At the r2SCAN level, Al$_2$InScN$_4$ (space group Pm, monoclinic) shows an average high-frequency dielectric constant of 5.452. At the PBEsol level, YScAl2N4 (space group Cmmm) (remark: doubtful) shows an average high-frequency dielectric constant of 10.06 and a static refractive index n(0) averaged over directions of 3.171. At the PBEsol level, Ti$_2$ZrHfO$_8$ (space group P2, monoclinic) shows an average high-frequency dielectric constant of 5.357 and a static refractive index n(0) averaged over directions of 2.315. According to PBEsol, Ga$_2$InP$_2$As (space group Cm, monoclinic) (remark: doubtful) has an average high-frequency dielectric constant of 12.19 and a static refractive index n(0) averaged over directions of 3.492. At the PBE level, Zn$_2$CdMgO$_4$ (space group Pm, monoclinic) (remark: doubtful) shows an average high-frequency dielectric constant of 5.086. At the PBE level, Mg$_2$CaAs$_2$ (space group C2/m, monoclinic) shows an average high-frequency dielectric constant of 9.034 and a static refractive index n(0) averaged over directions of 3.006. In the lab, PdK2Cl4 (P4/mmm) shows a refractive index of 1.71 (at 589 nm, in the basal plane). At the PBEsol level, PdK$_2$Cl$_4$ (space group P4/mmm, tetragonal) shows an average high-frequency dielectric constant of 2.822 and a static refractive index n(0) averaged over directions of 1.680. When MoO3 (Pnma) is measured, the electronic permittivity is 5.7 and the refractive index is 2.3. According to PBE+D3(BJ), MoO$_3$ (space group Ama2, orthorhombic) has an average high-frequency dielectric constant of 4.244 and a static refractive index n(0) averaged over directions of 2.060.